First-principles data

[PBEsol] trigonal CdBeSSe in P3m1: calculated smallest direct gap = 0.853 eV
[LDA] HfMo2Si2C5 in P3m1: volume = 11.9 Å³ per atom
[QSGW] AlNbO4 in F-43m: calculated band gap = 8.88 eV
[PBEsol+DMFT] orthorhombic Pd₅Ag₃ in Cmmm: largest lasting moment of a d shell in the paramagnet = 0.065 μB, largest instantaneous moment of a d shell = 0.637 μB, mass enhancement of the quasiparticles = 1.104
[HSE06] tetragonal LiAgSO₄ in I4̄: calculated band gap = 4.71 eV
[GFN1-xTB (tight binding)] In2Al3P4Sb in R3m (remark: without LO-TO splitting): top optical phonon = 455 cm⁻¹
[DSH] orthorhombic Li₅AgH₄At₂ in C222: calculated band gap = 3.49 eV
[PET-OMat-S (machine-learned potential)] triclinic Ag₂HgBr₂I₂ in P1: bulk modulus = 11 GPa
[HISS] hexagonal CaCuAl in P6̄2m: density of states within about 0.2 eV of the Fermi level = 0.389 states/eV per atom
[SevenNet-l3i5 (machine-learned potential)] YTlSSe in P-6m2: energy of formation = -1.44 eV per atom
[GW (G₀W₀@HSE06)] zinc-blende MgSe in F-43m: calculated band gap = 4.64 eV [experiment: band gap 4.05 eV (zinc blende, 300 K)]
[PET-MAD-S 1.6 (machine-learned potential)] rhombohedral LiAlS₂ (lithium aluminum disulfide) in R3̄m: bulk modulus = 66 GPa